| crystal | case | theory | remark | enthalpy at 298 K relative to the separated reactants [kJ/mol] |
|---|---|---|---|---|
| the reactant complex of the gas-phase protolysis Sn(CH3)3F + HF → Sn(CH3)2F2 + CH4 | singlet | PW6B95-D3(BJ)//ωB97X-D3(BJ) | not checked against measurements | -41.1 |
| intermediate of the gas-phase ligand exchange Ni(acac)2 + Al(CH3)3 → Ni(acac)(CH3) + Al(acac)(CH3)2 | triplet, with both the old and the new bonds; acac: acetylacetonate | ωB97M-V//ωB97X-D3(BJ) | not checked against measurements; a ground state's spin is unsure | -119.5 |
| intermediate complex in the ligand exchange Pt(CH2CHCH2)2 + SiCl(CH3)3 → Pt(CH2CHCH2)Cl + Si(CH2CHCH2)(CH3)3 in the gas phase | S = 0, has the new Pt–Cl bond and the Pt–C bond to be cleaved, lacks the other reacting bonds | r²SCAN-D4//ωB97X-D3(BJ) | not checked against measurements | 36.9 |
| intermediate of the gas-phase oxidative addition Ru(Me-amd)2(CO) + HI → RuH(Me-amd)2I(CO) | singlet, with both the old and the new bonds; Me-amd: N,N'-dimethylacetamidinate | ωB97M-V//ωB97X-D3(BJ) | not checked against measurements | -79.7 |
| reactant complex (RC) of the oxidative addition IrCl3(g) + CH3OH(g) → IrH(CH3O)Cl3(g) | S = 1 | ωB97M-V//ωB97X-D3(BJ) | not checked against measurements; strong spin-orbit coupling is left out | -132.1 |
| product complex of the gas-phase ligand exchange Ni(acac)2 + AlH(CH3)2 → NiH(acac) + Al(acac)(CH3)2 | triplet; acac: acetylacetonate | PBE0-D3(BJ)//ωB97X-D3(BJ) | not checked against measurements; a ground state's spin is unsure | -149.5 |
| product complex of the gas-phase ligand exchange Mo((CH3)3CN)2(N(CH3)2)2 + Al(CH3)3 → Mo((CH3)3CN)2(N(CH3)2)(CH3) + Al(N(CH3)2)(CH3)2 | in the singlet electronic state | PBE0-D3(BJ)//ωB97X-D3(BJ) | not checked against measurements | -167.3 |
| reactant complex of the gas-phase ligand exchange SiH3N(CH3)2 + In(CH3)3 → SiH2(CH3)(N(CH3)2) + InH(CH3)2 | in the singlet electronic state | ωB97M-V//ωB97X-D3(BJ) | not checked against measurements | -63.1 |
| MoBr3I···SiH2BrI product complex formed by gas-phase ligand exchange between MoBr4 and SiH2I2 | S = 1 | PBE0-D3(BJ)//ωB97X-D3(BJ) | not checked against measurements | -23.3 |
| intermediate complex in the ligand exchange ZrHCl3 + BH3 → ZrH2Cl2 + BH2Cl in the gas phase | in the singlet state, with the new bonds and those yet to be cleaved | PBE0-D3(BJ)//ωB97X-D3(BJ) | not checked against measurements | -101.3 |
| the reactant complex of the gas-phase abstraction Ir(acac)3 + H → Ir(CH3C(O)CHC(CH2)O)(acac)2 + H2 | doublet; acac: acetylacetonate | PW6B95-D3(BJ)//ωB97X-D3(BJ) | not checked against measurements | -2.3 |
| gas-phase SiH3N(CH3)2···BBr3 adduct formed prior to ligand exchange to SiH2BrN(CH3)2 and BHBr2 | in the singlet electronic state | r²SCAN-D4//ωB97X-D3(BJ) | not checked against measurements | -99.7 |
| intermediate of the gas-phase protolysis Ru(Me-amd)2(CO)2 + HCl → Ru(Me-amd)Cl(CO)2 + HMe-amd | singlet, whose only reacting bonds are the old Ru-N and the new H-N; HMe-amd: N,N'-dimethylacetamidine, Me-amd: N,N'-dimethylacetamidinate | ωB97M-V//ωB97X-D3(BJ) | not checked against measurements | -43.2 |
| the reactant complex of the gas-phase protolysis Ru(EtCp)(dmpd) + HCOOH → Ru(HCOO)(dmpd) + EtCpH | singlet; EtCpH: 1-ethylcyclopentadiene, dmpd: 2,4-dimethylpentadienyl | r²SCAN-D4//ωB97X-D3(BJ) | not checked against measurements | -40.7 |
| product complex of the gas-phase protolysis Nb(N(CH3)2)5 + HCl → Nb(N(CH3)2)4Cl + HN(CH3)2 | in the singlet electronic state | ωB97M-V//ωB97X-D3(BJ) | not checked against measurements | -147.0 |
| the product complex of the gas-phase protolysis TiHCl3 + H2 → TiH2Cl2 + HCl | singlet | PW6B95-D3(BJ)//ωB97X-D3(BJ) | not checked against measurements | 161.7 |
| gas-phase Sc(C2H5)2Cl···Zn(C2H5)2 adduct formed prior to ligand exchange to Sc(C2H5)3 and Zn(C2H5)Cl | in the singlet electronic state | PBE0-D3(BJ)//ωB97X-D3(BJ) | not checked against measurements | -106.1 |
| reactant complex (RC) of the oxidative addition Ru(CH2CHCHCH2)(CO)2(g) + CH3CH2I(g) → Ru(CH2CHCHCH2)(C2H5)I(CO)2(g) | in the singlet electronic state | PW6B95-D3(BJ)//ωB97X-D3(BJ) | not checked against measurements | -82.6 |
| reactant complex of the gas-phase ligand exchange Ru(acac)2(CO)2 + Al(CH3)3 → Ru(acac)(CH3)(CO)2 + Al(acac)(CH3)2 | singlet; acac: acetylacetonate | PBE0-D3(BJ)//ωB97X-D3(BJ) | not checked against measurements | -68.2 |
| intermediate complex in the ligand exchange Rh(CH3)3F3 + Al(CH3)3 → Rh(CH3)4F2 + Al(CH3)2F in the gas phase | doublet, whose only reacting bonds are the old Al-C and the new Al-F, off the path | r²SCAN-D4//ωB97X-D3(BJ) | not checked against measurements; a species has a lower, rearranged form | -233.9 |
| reactant complex of the gas-phase abstraction Ti(CH3CH(CH3)O)4 + H → Ti(CH3CH(CH3)O)3(CH3C(CH3)O) + H2 | spin-1/2 state | r²SCAN-D4//ωB97X-D3(BJ) | not checked against measurements | -2.9 |
| the reactant complex of the gas-phase protolysis RhCl3 + CH3C(O)OH → Rh(CH3C(O)O)Cl2 + HCl | singlet | PBE0-D3(BJ)//ωB97X-D3(BJ) | not checked against measurements; a ground state's spin is unsure | -118.0 |
| product complex formed when Nb(N(CH3)2)5 is protonolyzed by CH3OH in the gas phase to Nb(N(CH3)2)4(CH3O) and HN(CH3)2 | in the singlet electronic state | ωB97M-V//ωB97X-D3(BJ) | not checked against measurements | -107.4 |
| reactant complex (RC) for the abstraction RuH2(PF3)4(g) + NH2(g) → RuH(PF3)4(g) + NH3(g) | spin-1/2 state | PW6B95-D3(BJ)//ωB97X-D3(BJ) | not checked against measurements | -13.6 |
| reactant complex of the gas-phase insertion MoHCp(CO)3 + SiF2 → Mo(SiHF2)Cp(CO)3 | in the singlet electronic state | ωB97M-V//ωB97X-D3(BJ) | not checked against measurements | -22.9 |
| product complex for the gas-phase abstraction reaction TaBr5 + GeH3 → TaBr4 + GeH3Br | spin-1/2 state | PBE0-D3(BJ)//ωB97X-D3(BJ) | not checked against measurements; strong spin-orbit coupling is left out | -101.9 |
| the reactant complex of the gas-phase abstraction Ru(cymene)(tmm) + CH3 → Ru(cyclo[C(CH(CH3)2)CHCHC(CH2)CHCH])(tmm) + CH4 | doublet; cymene: p-cymene, tmm: trimethylenemethane | PBE0-D3(BJ)//ωB97X-D3(BJ) | not checked against measurements | -4.8 |
| reactant-side complex (gas-phase protolysis, ReCl5 + CH3OH → Re(CH3O)Cl4 + HCl) | S = 1 | ωB97M-V//ωB97X-D3(BJ) (ωB97X-V for some structures) | not checked against measurements; strong spin-orbit coupling is left out | -73.9 |
| reactant complex (RC) for the abstraction WO2Cl2(g) + SiCl3(g) → WO2Cl(g) + SiCl4(g) | spin-1/2 state | r²SCAN-D4//ωB97X-D3(BJ) | not checked against measurements; strong spin-orbit coupling is left out | -11.9 |
| the reactant complex of the gas-phase protolysis Ga(CH3O)2F + CH3OH → Ga(CH3O)3 + HF | singlet | PW6B95-D3(BJ)//ωB97X-D3(BJ) | not checked against measurements | -81.5 |
| the reactant complex of the gas-phase protolysis Ta(OH)F4 + H2O → Ta(OH)2F3 + HF | singlet | ωB97M-V//ωB97X-D3(BJ) | not checked against measurements | -86.1 |
| reactant complex of the gas-phase abstraction Ru(EtCp)(dmpd) + F → Ru(CH3C(CH2)CHC(CH2)CH2)(EtCp) + HF | doublet; dmpd: 2,4-dimethylpentadienyl | ωB97M-V//ωB97X-D3(BJ) | not checked against measurements | -234.3 |